Task: estimate the rev-vdW-DF2 result for the band of the O-H stretch of hydrogen-bonded OH bonded to Hf and Si (one mode per cell) at the reacting site before the step O-HfCl3* + MeNH2 → O-HfCl2(NHMe)* + HCl (earlier: HfCl4 binds at O-H and loses Cl as HCl) on α-cristobalite SiO2(101) slab bearing 4.9 single silanols (≡Si-OH) per square nanometer of surface (supercell cross-section 1.6 nm²) (remark: not checked against measurements).
Answer: infrared intensity (per cell, field normal to the surface) 0.4 km/mol